{"compound": "cubic Ni3Ru", "space_group": "Pm-3m", "method": "DFT-PBEsol", "bulk modulus B0 [GPa]": 259}
{"compound": "cubic RhMnZrGe", "space_group": "F-43m", "method": "DFT-HSE06", "bulk modulus B0 [GPa]": 199}
{"compound": "tetragonal Ca4SbAsBr2", "space_group": "I-4m2", "method": "DFT-r2SCAN", "bulk modulus B0 [GPa]": 31}
{"compound": "tetragonal Pt4Co3Fe8Mn", "space_group": "P4mm", "method": "PET-OMat-S (machine-learned potential)", "bulk modulus B0 [GPa]": 193}
{"compound": "tetragonal PtCoFeMn", "space_group": "I-4m2", "method": "DFT-PBEsol", "remark": "not the ground state", "bulk modulus B0 [GPa]": 243}
{"compound": "orthorhombic GaInAs2", "space_group": "Pmm2", "method": "DFT-r2SCAN", "remark": "doubtful: the cell is unstable against strain in DFT", "bulk modulus B0 [GPa]": 67}
{"compound": "Cu3Au-type Pt3Hf", "method": "DFT-r2SCAN", "bulk modulus B0 [GPa]": 255}
{"compound": "Sn3SiO8", "space_group": "C222", "method": "DFT-HSE06", "bulk modulus B0 [GPa]": 187}
{"compound": "monoclinic Sn2MgSe3", "space_group": "C2/m", "system": "C2/m-type ordering", "method": "MACE-MPA-0 (machine-learned potential)", "bulk modulus B0 [GPa]": 50}
{"compound": "tetragonal In3AuZr4", "space_group": "P4/mmm", "method": "DFT-HSE06", "bulk modulus B0 [GPa]": 109}
{"compound": "rhombohedral ZnCuPtSr", "space_group": "R3m", "method": "PET-OMat-S (machine-learned potential)", "bulk modulus B0 [GPa]": 52}
{"compound": "Zn2SnSiP4", "space_group": "I-4", "method": "DFT-r2SCAN", "bulk modulus B0 [GPa]": 82}
{"compound": "orthorhombic Al2Co", "space_group": "Fddd", "method": "MACE-MPA-0 (machine-learned potential)", "bulk modulus B0 [GPa]": 125}
{"compound": "monoclinic NiMn2PdPt2Ru2", "space_group": "C2/m", "system": "in the Fe2Pt2PdMn2Ni lattice", "method": "DFT-r2SCAN", "bulk modulus B0 [GPa]": 200}
{"compound": "monoclinic Co3RbO6", "space_group": "C2/m", "method": "SevenNet-l3i5 (machine-learned potential)", "bulk modulus B0 [GPa]": 53}
{"compound": "tetragonal AlFe3SiGe", "space_group": "P4/nmm", "method": "PET-OMat-S (machine-learned potential)", "bulk modulus B0 [GPa]": 196}
{"compound": "tetragonal FeW4", "space_group": "I4/m", "method": "MACE-MPA-0 (machine-learned potential)", "bulk modulus B0 [GPa]": 284}
{"compound": "W2Mo5", "space_group": "I4/mmm", "method": "DFT-PBEsol", "bulk modulus B0 [GPa]": 293}
{"compound": "hexagonal Ga2SrAs2", "space_group": "P63/mmc", "system": "in the SrGa2P2 lattice", "method": "DFT-r2SCAN", "bulk modulus B0 [GPa]": 86}
{"compound": "cubic Ni5Ti", "space_group": "F-43m", "method": "SevenNet-l3i5 (machine-learned potential)", "bulk modulus B0 [GPa]": 228}
{"compound": "rhombohedral tin sesquiselenide", "space_group": "R-3m", "method": "r2SCAN+rVV10", "bulk modulus B0 [GPa]": 31}
{"compound": "hexagonal tungsten carbide", "space_group": "P63/mmc", "method": "DFT-r2SCAN", "bulk modulus B0 [GPa]": 393, "expt.": "WC (WC-type (Bh), P-6m2): bulk modulus = 384 GPa (given as compressive modulus)"}
{"compound": "K2AlGaS4", "space_group": "C2", "method": "DFT-r2SCAN", "bulk modulus B0 [GPa]": 17}
{"compound": "orthorhombic Bi8Al3Ga5", "space_group": "Amm2", "method": "PET-OMAD-S (machine-learned potential)", "bulk modulus B0 [GPa]": 40}